First-principles data

When the C_Si–Cuᵢ complex in quartz (SiO₂) (space group P3₂21, No. 154) (charge 0, spin 1/2, about C2 symmetry, nucleus: O with 2 Si at 1.62 to 1.63 Å, 4.26 Å from the atom with the most spin, mean of 2 alike) is calculated with r2SCAN on HSE06 geometries (remark: in a test radical the isotropic part was over 25% off the all-electron value), the isotropic hyperfine interaction with the oxygen-17 nucleus is -1.79 MHz and the ¹⁷O anisotropic HFCC A_aniso (A∥ = A_iso + 2A_aniso) is -1.27 MHz.